two-step molybdenum thermal ALD on a Mo(110) substrate with a MoO2(acac)2–N2O pulse sequence, doses: 10 Pa for 2 s then 100 Pa for 10 s, with 5 s purges, acac: acetylacetonate by a mean-field microkinetic model on optB88-vdW//rev-vdW-DF2 (worse than guessing on published processes) (remark: this model missed its lab check; the model has no sink for the precursor's carbon, so any that stays limits growth; saturation is unsure, as dense layers rebuild the surface; no growth of Mo, with solid MoO2 favoured; that may be false, as this functional puts deposition too far uphill) → net Mo growth per cycle (100 °C) 0.00 atoms/nm², net Mo growth per cycle (400 °C) 0.00 atoms/nm²